DFT results

According to rMS-RPBEl, Mg7CdRh4 (Imma) (far pair) has a density of states N(E) averaged over approximately E_F ± 0.4 eV of 0.402 states/eV per atom.